formula; symmetry; system; theory; remark; result
tetragonal Cd2PtAg; P4/mmm; -; r²SCAN+SOC; -; formation energy from the elements -0.21 eV atom⁻¹
tetragonal La2Mn2O3S2; I4/mmm; at the lattice parameters of La2Fe2O3S2; PET-OMat-S (machine-learned potential); without LO-TO splitting; highest-frequency Γ mode without LO–TO splitting 553 cm^-1